Calculated properties

| Crystal | Symmetry | Method | Formation energy per atom [eV per atom] |
|---|---|---|---|
| RaAs2O6 | P-31m | r2SCAN+D3(BJ) | -1.91 |